Computed values

1. ZrSe2, nanosheet: DFT-HSE06 calculated energy band gap 1.05 eV